First-principles data

1. Sr(AsF$_{3}$)(AsF$_{6}$)$_{2}$ in P2$_{1}$2$_{1}$2$_{1}$, No. 19: DFT (r2SCAN) NN As–F separation 1.70 Å, NN Sr–F separation 2.45 Å
2. Y$_{2}$CoPdGe$_{4}$ in Amm2, No. 38: DFT (r2SCAN) NN Co–Ge separation 2.26 Å, NN Pd–Ge separation 2.40 Å, NN Y–Ge separation 3.05 Å, NN Y–Pd separation 3.19 Å
3. La$_{2}$AsS in R$\bar{3}$m, No. 166: r2SCAN+rVV10 NN La–S separation 3.00 Å, NN La–As separation 3.02 Å
4. Li$_{3}$In$_{3}$CrCl$_{8}$ in C2/m, No. 12: r2SCAN+U NN Cr–Cl separation 2.43 Å, NN Li–Cl separation 2.56 Å, NN In–Cl separation 3.12 Å
5. Rb$_{2}$VCl$_{5}$F in I4mm, No. 107: r2SCAN+U+rVV10 NN V–F separation 1.77 Å, NN V–Cl separation 2.28 Å, NN Rb–Cl separation 3.40 Å
6. Mo4Mn2Zn3C3 in C2/c: DFT (r2SCAN) NN Mn–C separation 2.06 Å, NN Mo–C separation 2.07 Å, NN Mn–Zn separation 2.71 Å
7. K$_{2}$Cu$_{2}$MnTe$_{4}$ in C2/m, No. 12: r2SCAN+rVV10 NN Cu–Te separation 2.59 Å, NN Mn–Te separation 2.79 Å, NN K–Te separation 3.47 Å
8. K$_{2}$LiGaAs$_{2}$ in Cmce, No. 64: DFT (r2SCAN) NN Ga–As separation 2.54 Å, NN Li–As separation 2.66 Å, NN K–As separation 3.30 Å
9. Hf2TiAl in Pmma: DFT (r2SCAN) first-neighbor distance r(Al–Al) 2.66 Å, first-neighbor distance r(Ti–Ti) 2.76 Å, NN Hf–Ti separation 2.91 Å, NN Hf–Al separation 2.93 Å
10. PuBr3·6H2O in P2/c: r2SCAN+rVV10 NN O–H separation 0.97 Å, NN H–Br separation 2.24 Å, NN Pu–O separation 2.43 Å
11. Zr$_{3}$CBi in Cmcm, No. 63: DFT (r2SCAN) NN Zr–C separation 2.33 Å, NN Zr–Bi separation 3.01 Å
12. Rb$_{2}$ZrI$_{4}$Br$_{2}$ in I4/mmm, No. 139: r2SCAN+rVV10 NN Zr–Br separation 2.59 Å, NN Zr–I separation 2.88 Å, NN Rb–I separation 3.91 Å